At the harmonic transition-state theory on rev-vdW-DF2 level, the H-transfer step from adsorbed CH₂CH₂OH to the Ru(0001) surface, CH₂CH₂OH* → CH₂CHOH* + H* (remark: this method missed its lab check on barriers) shows a log10 k_fwd (s⁻¹) at 200 °C of 9.6, a log10 k_fwd (s⁻¹) at 300 °C of 10.2, a log10 k_fwd (s⁻¹) at 400 °C of 10.6 and a log10 of the site-normalized backward rate constant in s⁻¹ at unit coverages, 300 °C of 5.8.
According to harmonic transition-state theory on r²SCAN+rVV10//rev-vdW-DF2, the dissociation of adsorbed C₆H₆ into adsorbed cyclo[CCHCHCHCHCH] and adsorbed H on Mo(321) (remark: the same calculation in rev-vdW-DF2 missed its lab check on barriers) has a log10 k_fwd (s⁻¹) at 200 °C of 5.1, a log10 k_fwd (s⁻¹) at 300 °C of 6.5, a log10 k_fwd (s⁻¹) at 400 °C of 7.5, a log10 of the site-normalized backward rate constant in s⁻¹ at unit coverages, 300 °C of 3.2 and a log10 of the reaction probability per incident gas molecule at 300 °C of 0.0.
According to harmonic transition-state theory on rev-vdW-DF2, the reaction Hf(N(CH3)2)3N* → Hf(N(CH3)2)2N* + N(CH3)2* on Hf/N-terminated HfN(100) (remark: this method missed its lab check on barriers; the program warned about an electronic state) has a log10 k_fwd (s⁻¹) at 200 °C of 1.2, a log10 k_fwd (s⁻¹) at 300 °C of 3.3, a log10 k_fwd (s⁻¹) at 400 °C of 4.8 and a log10 of the site-normalized backward rate constant in s⁻¹ at unit coverages, 300 °C of 4.3.
According to harmonic transition-state theory on RPBE//rev-vdW-DF2, the reaction hfac* + O* → CF3C(O)CC(CF3)O* + OH* on Ir(211) (hfac: hexafluoroacetylacetonate) (remark: a much lower path may exist) has a log10 of the site-normalized forward rate constant in s⁻¹ at unit coverages, 200 °C of -4.2, a log10 of the site-normalized forward rate constant in s⁻¹ at unit coverages, 300 °C of -1.1, a log10 of the site-normalized forward rate constant in s⁻¹ at unit coverages, 400 °C of 1.0 and a log10 of the site-normalized backward rate constant in s⁻¹ at unit coverages, 300 °C of -2.2.
According to harmonic transition-state theory on r²SCAN+rVV10//rev-vdW-DF2, the H-transfer step from adsorbed OCHC(O)O to the Cu(111) surface, OCHC(O)O* → OC(O)CO* + H* (remark: the same calculation in rev-vdW-DF2 missed its lab check on barriers) has a log10 k_fwd (s⁻¹) at 200 °C of 3.4, a log10 k_fwd (s⁻¹) at 300 °C of 5.1, a log10 k_fwd (s⁻¹) at 400 °C of 6.2 and a log10 of the site-normalized backward rate constant in s⁻¹ at unit coverages, 300 °C of 8.3.
At the harmonic transition-state theory on r²SCAN+rVV10//rev-vdW-DF2 level, Al(CH₃CH(CH₂)CH₃)2Cl* decomposition to Al(CH₃CH(CH₂)CH₃)2* + Cl* on the Al termination of RuAl(100) (remark: the same calculation in rev-vdW-DF2 missed its lab check on barriers) shows a log10 k_fwd (s⁻¹) at 200 °C of 6.7, a log10 k_fwd (s⁻¹) at 300 °C of 7.8, a log10 k_fwd (s⁻¹) at 400 °C of 8.6, a log10 of the site-normalized backward rate constant in s⁻¹ at unit coverages, 300 °C of 12.2 and a log10 of the reaction probability per incident gas molecule at 300 °C of 0.0.
According to harmonic transition-state theory on RPBE//rev-vdW-DF2, fluorine transfer from adsorbed Ta(NH)F₂ to the N-terminated ε-TaN(101̄1) surface to form adsorbed Ta(NH)F (remark: an earlier saddle may be higher) has a log10 k_fwd (s⁻¹) at 200 °C of 5.7, a log10 k_fwd (s⁻¹) at 300 °C of 7.0, a log10 k_fwd (s⁻¹) at 400 °C of 7.9 and a log10 of the site-normalized backward rate constant in s⁻¹ at unit coverages, 300 °C of 3.1.
At the harmonic transition-state theory on optB88-vdW//rev-vdW-DF2 level, the H-transfer step from adsorbed CHCHCHCHCHO to the Rh(111) surface, CHCHCHCHCHO* → CHCHCHCHCO* + H* (remark: the same calculation in rev-vdW-DF2 missed its lab check on barriers) shows a log10 k_fwd (s⁻¹) at 200 °C of 9.8, a log10 k_fwd (s⁻¹) at 300 °C of 10.4, a log10 k_fwd (s⁻¹) at 400 °C of 10.8 and a log10 of the site-normalized backward rate constant in s⁻¹ at unit coverages, 300 °C of 6.2.
At the harmonic transition-state theory on optB88-vdW//rev-vdW-DF2 level, MoON(ad) → MoO(ad) + N(ad) on β-Mo₂N(001) (Mo/N-terminated) (remark: the same calculation in rev-vdW-DF2 missed its lab check on barriers) shows a log10 k_fwd (s⁻¹) at 200 °C of 1.4, a log10 k_fwd (s⁻¹) at 300 °C of 3.5, a log10 k_fwd (s⁻¹) at 400 °C of 4.9 and a log10 of the site-normalized backward rate constant in s⁻¹ at unit coverages, 300 °C of 5.7.
According to harmonic transition-state theory on RPBE//rev-vdW-DF2, Al(CH₃)₃Cl* → Al(CH₃)₃* + Cl* on Al/Ir-terminated IrAl(110) (remark: further bonds break past the saddle) has a log10 k_fwd (s⁻¹) at 200 °C of 10.9, a log10 k_fwd (s⁻¹) at 300 °C of 11.3 and a log10 k_fwd (s⁻¹) at 400 °C of 11.5.
According to harmonic transition-state theory on optB88-vdW//rev-vdW-DF2, the reaction (Cp)* → cyclo[CCHCHCHCH]* + H* on Si-terminated C54-TiSi2(111) (remark: the same calculation in rev-vdW-DF2 missed its lab check on barriers; the surface itself rearranges) has a log10 k_fwd (s⁻¹) at 200 °C of 2.5, a log10 k_fwd (s⁻¹) at 300 °C of 4.5, a log10 k_fwd (s⁻¹) at 400 °C of 5.9 and a log10 of the site-normalized backward rate constant in s⁻¹ at unit coverages, 300 °C of 5.9.
At the harmonic transition-state theory on rev-vdW-DF2 level, the reaction TiI4* → TiI3* + I* on Al-terminated Al3Ti(110) (remark: this method missed its lab check on barriers) shows a log10 k_fwd (s⁻¹) at 200 °C of 11.6, a log10 k_fwd (s⁻¹) at 300 °C of 11.8, a log10 k_fwd (s⁻¹) at 400 °C of 11.9, a log10 of the site-normalized backward rate constant in s⁻¹ at unit coverages, 300 °C of 10.3 and a log10 of the reaction probability per incident gas molecule at 300 °C of 0.0.
According to harmonic transition-state theory on r²SCAN+rVV10//rev-vdW-DF2, the reaction star-C4* → CCC* + C* on Si-terminated tetragonal MoSi2(112) (star-C4: three bare carbon atoms around a fourth) (remark: the same calculation in rev-vdW-DF2 missed its lab check on barriers; the surface itself rearranges) has a log10 k_fwd (s⁻¹) at 200 °C of 5.3, a log10 k_fwd (s⁻¹) at 300 °C of 6.8, a log10 k_fwd (s⁻¹) at 400 °C of 7.9 and a log10 of the site-normalized backward rate constant in s⁻¹ at unit coverages, 300 °C of 2.5.